Simulation summary

compound	case	theory	minimum bond distance r_min(Si–O) [angstrom]	longest Si–O bond [angstrom]	internuclear distance of the silicon-carbon bond [angstrom]	z − z(top heavy atom of the adsorbate-free surface) [angstrom]
bare Cu(111)	Si atom (bonded to 3 O and C) of intact adsorbed SiMe(OMe)3, coverage 1.14 per nm²	r2SCAN+rVV10	1.63	1.65	1.84	3.3